r²SCAN+rVV10 run on amorphous phase of InGaZnO4, reaction Zn-O + H2O → Zn-OH + H-O of one molecule with one Zn-O bond, at one 2.05 Å bond picked for a low transition state, with the attacked Zn bonded to 4 O, and the leaving O to 2 Ga and 2 Zn at angles of 99°, 113° and 126° to the bond, at the transition state (remark: a learned potential made the glass; other bonds change too) finished: net charge on the attacked Zn by Bader partitioning = 1.31 e, Bader charge q(O) of the leaving atom = -1.34 e, Bader charge q of the O from the incoming molecule = -1.31 e, QTAIM charge of the transferred H atom = 0.66 e
PBE0-D3(BJ) run on gas-phase reaction PCl2(NiPr2) → PCl2 + NiPr2 (remark: not checked against measurements) finished: reaction enthalpy for bond cleavage at 298 K = 287.3 kJ mol⁻¹, reaction entropy at a temperature of 298 K and a pressure of 1 bar = 202 J/(mol K)
r²SCAN+rVV10//rev-vdW-DF2 run on CH3NC(CH3)NCH* + O* -> CH3NC(CH3)NC* + OH* on Cu (111) (remark: the same calculation in rev-vdW-DF2 missed its lab check) finished: activation energy E_a (reference: reactants adsorbed separately) = 1.07 eV
optB88-vdW//rev-vdW-DF2 run on CH3C(C)CH2* + O* -> CH3C(C)CH* + OH* on Mo (110) (remark: the same calculation in rev-vdW-DF2 missed its lab check) finished: activation energy E_a (reference: reactants adsorbed separately) = 1.30 eV
r2SCAN run on amorphous In-Zn oxide (In:Zn = 2:1), O atom (bonded to 4 In; 2.73 Å from the defect) at interstitial H (charge +1; as a hydroxyl; nearest metals Zn at 2.3 Å, In at 2.6 Å, In at 2.6 Å, Zn at 2.6 Å and In at 2.9 Å) (remark: such values missed their lab check; a learned potential made the glass) finished: ¹⁷O quadrupole coupling C_Q (eQV_zz/h) = 1.86 MHz, asymmetry η_Q of the quadrupole coupling tensor = 0.85
optB88-vdW//rev-vdW-DF2 run on reaction CO* → C* + O* on Rh(111) precovered with 4.0 CHC per nm², simulation cell of 1.01 nm² in the surface plane (remark: the same calculation in rev-vdW-DF2 missed its lab check on clean surfaces' barriers; the barrier may be too high, as the path starts above the reactants' lowest state; the surface itself rearranges; the layer rearranges into a higher form than its reference, and a lower one may exist) finished: E_a,app (from the gas-phase reactant) = 1.39 eV, TS energy shift, covered minus clean surface, gas-referenced = 0.55 eV
ωB97M-V/C-PCM//B3LYP-D4 run on reaction CH3C(O)OOH + GeH(GeH3)3 → CH3COOH + GeH(GeH3)2(OGeH3) in aqueous solution, in pure water, 1 M undissociated molecules, continuum solvation only (remark: checked against only a few measurements) finished: Gibbs free energy of reaction at 25 °C = -329.8 kJ mol⁻¹
rev-vdW-DF2 run on interstitial N atom beneath the Al(111) surface, N in its lowest-energy position at depths up to 2.15 Å, 2.0 atoms nm⁻² finished: N vib. freq. (fixed host, min. of 3 modes) = 523 cm^-1, middle of the three vibrational frequencies of N (host atoms fixed) = 532 cm^-1, wavenumber ν̃ of the highest of three localised nitrogen vibrations in a static lattice = 548 cm^-1
HSE06-D3(BJ)//r²SCAN+rVV10 run on β-Si3N4(0001) with 6.0 surface NH2 and 6.0 surface NH species per square nanometre, reaction N-H* + W(NtBu)2(NMe2)2 → N-W(NtBu)2(NMe2)* + HNMe2 (first ligand exchange), 1.50 nm² slab cell (remark: not checked against measurements) finished: binding energy before reaction (negative if bound) = -0.91 eV, reaction energy with both reactants and products at infinite separation = -0.82 eV, energy change from the separated reactants to the separated products, at the energetically preferred site found = -0.93 eV, energy of reaction from isolated reactants to adsorbed products, before any product desorbs = -0.70 eV, energy required to desorb the gaseous product = -0.12 eV
r²SCAN with semicore states run on amorphous mixed oxide of indium, gallium and zinc in the atomic proportions 2:2:1, O atom (bonded to 3 Ga at 1.87 to 1.98 Å), defect-free, melt-quenched sample 2 (remark: such values missed their lab check; a learned potential made the glass) finished: ¹⁷O quadrupole coupling C_Q (eQV_zz/h) = 6.21 MHz
rev-vdW-DF2 run on CH3NH surface species on ScSi(010) with Sc and Si in the topmost layer (axis lengths c < a < b) (remark: this method missed its lab check) finished: energy of formation from CH4(g), NH3(g) and H2(g) = -0.32 eV
r²SCAN with HSE06 band edges run on YAG (Y3Al5O12) [No. 230], B in an interstitial position (B_i), best-case growth conditions for incorporation, μ_B = -0.09 eV with the elemental standard state as zero (remark: a lower state may be missing; not checked against measurements) finished: charge-state +2 formation energy (E_F at the VB maximum) = -3.31 eV, charge-state +1 formation energy (E_F at the VB maximum) = 0.93 eV, charge-state 0 formation energy (E_F at the VB maximum) = 6.24 eV, charge-state -1 formation energy (E_F at the VB maximum) = 11.84 eV
r²SCAN-D4/SMD//B3LYP-D4 run on aqueous cleavage of the Si-C bond of Si(OH)3-C≡CH (a cluster model of a low-k film, as made or after a plasma) by F⁻, 3 additional explicit water molecules, 1 M etchant, associative mechanism (remark: this method missed its lab check) finished: ΔG of the product complex vs. separated reactants (25 °C) = -34.7 kJ mol⁻¹
PBEsol ΔSCF on r²SCAN geometries run on zinc-blende SiGe [F-43m], P on Ge's site next to P on Si's site, an ordered alloy, charge 0, atom: Ge with 1 P at 2.35 Å and 3 Si at 2.37 to 2.42 Å, 2.4 Å from the defect (remark: such values missed their lab check; one k-point can split like atoms by about 0.3 eV) finished: Ge 2p binding energy shift with respect to the pristine bulk = 0.18 eV
CCSD(T)//PBE0-D3(BJ) run on the gas-phase reaction IrCp(CO)(SMe2) → IrCp(SMe2) + CO (remark: not checked against measurements; a ground state's spin is unsure) finished: reaction enthalpy for bond cleavage at 298 K = 275.9 kJ mol⁻¹
B2GP-PLYP-D3(BJ)//ωB97X-D3(BJ) run on gaseous Ir(thd)(CO)2, name: dicarbonyl(2,2,6,6-tetramethyl-3,5-heptanedionato)iridium (remark: not checked against measurements) finished: ionisation energy (vertical) = 8.36 eV, adiabatic IP = 8.21 eV, VEA = 0.25 eV, adiabatic EA = 0.64 eV, anion vertical electron detachment energy (VEDE) = 0.86 eV
r2SCAN run on zincite (ZnO), Zn-site vacancy next to a Mg atom occupying a Zn lattice site (VZn–MgZn), net charge -2 e finished: q_Bader(O) for one atom 1.4 Å from the defect center = -1.36 e, q_Bader(O) for one atom 2.2 Å from the defect center = -1.25 e, avg. Bader charge (2 O sites, 2.6 Å from defect center) = -1.36 e, avg. Bader charge (4 Zn sites, 2.8 Å from defect center) = 1.27 e, avg. Bader charge (2 O sites, 3.3 Å from defect center) = -1.24 e, q_Bader(O) for one atom 3.4 Å from the defect center = -1.35 e
HSE06 on r²SCAN geometries run on amorphous mixed oxide of indium, gallium and zinc in the atomic proportions 1:1:2, 18 In atoms, defect-free, melt-quenched sample 1 (remark: such values missed their lab check, which had only other elements; a learned potential made the glass) finished: avg. ¹¹⁵In QCC magnitude (C_Q, all sites) = 212 MHz, average absolute ¹¹⁵In NQCC (C_Q) across the 5 sites bonded to 5 O atoms = 217 MHz, average absolute ¹¹⁵In NQCC (C_Q) across the 11 sites bonded to 6 O atoms = 190 MHz
r²SCAN+rVV10 run on AlN(0001) with 75% of the top-layer Al atoms terminated by OH and 25% by H2O, etch step *Al + *OH + HF(g) + HF(g) → *Al-F + HF(g) + H2O(g) (HF turning OH into H2O, with a second HF as the proton's relay), periodic slab with a lateral area of 1.00 nm² (remark: not checked against measurements; a higher saddle may lie on the way; other bonds change too; the polar slab has an unscreened field; the saddle covers only a later part of the step; the saddle covers only part of the step; the surface is metastable, as it has a lower form) finished: ΔE‡_rev (adsorbed products → TS) = 0.73 eV
harmonic transition-state theory on optB88-vdW//rev-vdW-DF2 run on the reaction Mo(NH)Cl* → MoNCl* + H* on Mo/N-terminated β-Mo2N(001) (remark: the same calculation in rev-vdW-DF2 missed its lab check on barriers) finished: 200 °C forward rate constant, log10(k/s⁻¹) = 2.5, 300 °C forward rate constant, log10(k/s⁻¹) = 4.3, 400 °C forward rate constant, log10(k/s⁻¹) = 5.6, log₁₀(k_−1/s⁻¹), reverse step, per site with θ = 1 for each reacting adsorbate, T = 300 °C = 3.8
r²SCAN+rVV10 run on one Co atom on free-standing monolayer 1H-MoSe2 with two neighbouring empty Se columns, at its deepest site finished: distance from the sheet's mid-plane = 1.19 Å, Bader charge of Co = 0.25 e, local magnetic moment on the Co atom from Hirshfeld partitioning = 1.89 μB, total magnetic moment = 3 μB, minimum Co–Se separation = 2.42 Å, minimum Co–Mo separation = 2.42 Å
r²SCAN-D4/SMD//B3LYP-D4 run on aqueous cleavage of the Sn-O bond of Sn(OH)3-OSn(OH)2CH3 (a cluster model of a tin-oxo resist) by water, hydrolyzed in pure water, 3 more waters included explicitly (remark: this method missed its lab check; the metal has fewer neighbors than in many solids, so may react far more easily than its film; the metal may hold too few waters; ωB97M-V's barriers on metals are below measured ones; forms with a further bridge, which can be much lower, were left out) finished: ΔG‡(25 °C, largest rise from reactants or any earlier minimum) = 39.9 kJ mol⁻¹, lg(k/s⁻¹) per bond from Eyring theory in pure H2O at 25 °C = 5.8
transition-state theory on optB88-vdW//r²SCAN+rVV10 run on amorphous WO3 with an OH density of 4.1 nm⁻², as a model of native W oxide, reaction O-H* + Ru(EtCp)2 → O-Ru(EtCp)* + EtCpH (Ru(EtCp)2 = bis(ethylcyclopentadienyl)ruthenium) at a full inhibitor layer of bis(dimethylamino)dimethylsilane (bound by SiMe2(NMe2)2 + 2 H* → SiC4H13N* + C2H7N; 2.0 per nm²), less one molecule per cell,, 1.46 nm² supercell, gas pressure 10 Pa (remark: not checked against measurements; from a constrained structure, not a true saddle; one patch of a glass that a learned potential made; with estimated vibrations) finished: common logarithm of the net per-site reaction rate in s⁻¹ at 150 °C, competition from other reactions ignored = -9.2, common logarithm of the net per-site reaction rate in s⁻¹ at 250 °C, competition from other reactions ignored = -6.6, common logarithm of the net per-site reaction rate in s⁻¹ at 350 °C, competition from other reactions ignored = -5.7
r2SCAN run on wurtzite-type AlN with scandium substituted on 27.1% of the cation sites, (0001) film, -1% epitaxial strain, one Al35Sc13N48 SQS supercell, single-domain state (remark: not checked against measurements) finished: stiffness matrix element C11 = 337 GPa, stiffness matrix element C12 = 153 GPa, stiffness matrix element C13 = 131 GPa, stiffness matrix element C33 = 271 GPa, stiffness matrix element C44 = 98 GPa
optB88-vdW//rev-vdW-DF2 run on Si2H6* on Si-terminated CoSi2(111) precovered by PF3* at 1.8 nm⁻², simulation cell of 1.12 nm² in the surface plane (remark: the same calculation in rev-vdW-DF2 missed its lab check on clean surfaces) finished: surface binding energy of the adsorbate, E_b (negative if bound) = -0.53 eV, coverage-induced change in adsorption energy from the clean surface (positive if weaker) = -0.11 eV
r²SCAN+rVV10 run on rutile-phase TiO2 containing 2 B in place of Ti and 1 vacant O site per 12 formula units, most stable arrangement identified, P1 cell fully relaxed at 0 GPa (remark: not checked against measurements; the rutile cell is partly reconstructed; the rutile cell can't hold a distortion that may lower it) finished: computed E_g = 2.52 eV
r²SCAN ΔSCF on r²SCAN+rVV10 geometries run on silanol-terminated SiO2 (α-cristobalite, (101) face) with 4.9 single ≡Si–OH sites per nm², surface O atom (bonded to H and Si, and to Ga of the adsorbate; donating an H bond to O; 0.2 Å below the adsorbate-free surface's top heavy atom) beside intact adsorbed GaMe3, 0.61 nm⁻² coverage (remark: its lab check passed, but had no case like this) finished: O 1s core-level binding energy (CLBE, from the surface's pre-adsorption vacuum level, aligned to one measured peak) = 538.78 eV, E_B(O 1s) − E_B(substrate O 1s) = 0.81 eV, O 1s initial-state shift vs. the substrate line = 0.66 eV, final-state relaxation term in BE(O 1s) − BE(substrate O 1s) = 0.15 eV
binary-encounter-Bethe (BEB) theory on Hartree-Fock orbitals with an ωB97M-V threshold run on gaseous Te(OH)(OiPr), name: hydroxo(isopropoxo)tellurium (remark: not checked against measurements) finished: total electron ionization cross section at 10 eV = 0.503 Å², total electron ionization cross section at 12 eV = 1.06 Å², total electron ionization cross section at 15 eV = 2.36 Å², total electron ionization cross section at 20 eV = 5.55 Å², total electron ionization cross section at 30 eV = 10.4 Å², total electron ionization cross section at 50 eV = 14.5 Å²
r²SCAN+rVV10 run on 4-layer stack of BN in Ab Ba Ab Ba stacking, stacking listed bottom to top, anions in uppercase (remark: not checked against measurements) finished: areal binding energy per interlayer interface = 21.08 meV/Å^2, electrostatic potential difference (vacuum above minus vacuum below) = 0.0 mV, out-of-plane 2D polarization (positive upward) = 0.000 pC/m
ωB97M-V/SMD//B3LYP-D4 with no outer waters run on aqueous [VOF2(OH)(H2O)2] complex, distorted octahedral structure, 2S + 1 = 1 finished: Wiberg bond index (WBI) between V and F = 0.64, vanadium–oxo Wiberg bond order (WBO) = 2.11, bond order between vanadium and coordinated OH⁻ from Wiberg analysis = 1.01, lowest V–O(H2O) WBI = 0.12, V–H₂O Wiberg bond order (highest value) = 0.26
DD-RSH-CAM run on B-Ta2O5, vanadium atom occupying a Ta lattice site (remark: this method missed its lab check on levels) finished: ZPL position for hole capture by a center of charge -2 = 3.34 eV, relaxation energy for hole capture in charge state -2 = 1.38 eV, avg. phonon energy (h⁺ capture at q = -2) = 86 meV, Huang–Rhys factor S (lower bound, hole capture, q = -2) = 15.9, classical barrier ΔE_b for non-radiative hole capture in the -2 charge state = 0.70 eV, peak emission energy E_em for hole capture at charge -2 (if radiative) = 1.96 eV
PBEsol ΔSCF on r²SCAN geometries run on diamond cubic Si [Fd-3m], In on Si's site next to interstitial H, charge 0, atom: Si with 3 Si at 2.33 Å and 1 In at 2.51 Å, 2.5 Å from the defect (remark: such values missed their lab check; one k-point can split like atoms by about 0.3 eV; the frozen core may make Si's shifts 10 to 20% too large) finished: Si 2p binding energy shift with respect to the pristine bulk = -0.40 eV